DFT results

Task: estimate the AMSET without the carriers' screening of phonons (r²SCAN's bands fitted to HSE06's, with spin-orbit coupling) result for paracostibite (CoSbS) (temperature: 900, bands: hse06, carriers: electrons, doping: 19).
Answer: electron mobility at 900 K (AMSET) 10 cm²/Vs, electron drift mobility along the second-best axis at T = 900 K from AMSET 8 cm²/Vs, ratio of POP to total scattering rate for electrons in the pristine crystal at T = 900 K 85 %, intrinsic electron–polar-phonon scattering rate at 900 K 81.7 per ps, electron mobility at n = 10¹⁹ cm⁻³ and 900 K (AMSET) 9 cm²/Vs and AMSET n-type conductivity at 900 K for n = 10¹⁹ cm⁻³ 15 S/cm

Q: What does r2SCAN give for GaAlO$_3$ (R32, rhombohedral)?
A: The magnetic moment per atom is 0.00 μB per atom.